Computed values

1. indium on the hafnium site near the interface of a-HfO2 on a-In2O3, at a depth of 2.2 Å in amorphous HfO2 from interface 1, 6-fold coordinated by O: hybrid DFT (HSE06) (remark: one site in one model; a metastable level; this method missed its lab check; includes rebonding) optical (vertical) transition level ε_opt(0→-1) with respect to the valence band maximum of amorphous In2O3 2.75 eV, E_relax after vertical transition (0 → -1) 1.67 eV, mass-weighted atomic displacement on charge capture or emission, ΔQ (0/-1) 8.6 amu^½ Å